First-principles data

LaS2 (lanthanum sulfide) (space group P21/c), using the LaSe2 cell parameters by DFT (r2SCAN) → average distance from each atom to its closest neighbor 2.687 Å, d_avg (S site to first-shell neighbours) 2.958 Å
CaLa2Mg intermetallic (space group P4mm), using the CaLa2Zn cell parameters by DFT (r2SCAN) → average distance from each atom to its closest neighbor 3.398 Å, mean Mg-site bond distance (CN = 8) 3.367 Å